formula & space group & case & theory & remark & result \\
\hline
Pd4VTa3 & I4mm & - & PET-OMat-S (machine-learned potential) & - & mean atomic volume 16.2 Å^3/atom \\
B19 AuCd & Pmma & - & r2SCAN & - & calculated energy band gap 0.00 eV \\
SnNaAs & R3m & - & rMS-RPBEl & doubtful: the cell isn't fully relaxed & directionally averaged hole effective mass (harmonic mean) 0.446 m_0 \\
α-ditantalum carbide & P-3m1 & under +3.6% shear between [11-20] and [1-100] & HISS & - & electronic DOS in a window of about ±0.2 eV centered on the Fermi energy 0.188 states/eV per atom; strain energy E_s 9.049 meV atom⁻¹; shear stress τ 6.380 GPa \\
Al6TaV & P4/mmm & - & vdW-DF-C09 & - & calculated energy band gap 0.00 eV \\
Heusler InPd2Sc & Fm-3m & - & PBEsol & - & ΔE_f -0.86 eV atom⁻¹ \\
B3P2Sb & P3m1 & biaxially strained by -1% in the (0001) plane & PBE0 & - & calculated energy band gap 1.47 eV \\
LuVSe4 & I41/a & - & SevenNet-l3i5 (machine-learned potential) & - & frequency of the highest optical mode at Γ in the computed cell 322.3 cm⁻¹ \\
ordered Zn0.5Cd0.5At2 & P2/m & - & rVV10 & - & mean atomic volume 37.7 Å^3/atom \\
dhcp gold & - & input structure in space group P63/mmc & AM05 & doubtful & mean carrier speed at the Fermi energy 13.07 10⁵ m/s; energy relative to fcc 1.25 meV atom⁻¹ \\
ScBa2O3Cl & P4/nmm & - & r2SCAN & without LO-TO splitting & highest-frequency Γ mode without LO–TO splitting 623 cm⁻¹ \\
Sc2AsPO6 & R3m & - & PBEsol & doubtful & m_e* 2.55 m_0 \\